Calculated properties

r2SCAN gives Sc4Rh2PdAg [R-3m] an Im ε_inter at ħω = 3 eV of 7.7 and an Im ε_inter at ħω = 5 eV of 12.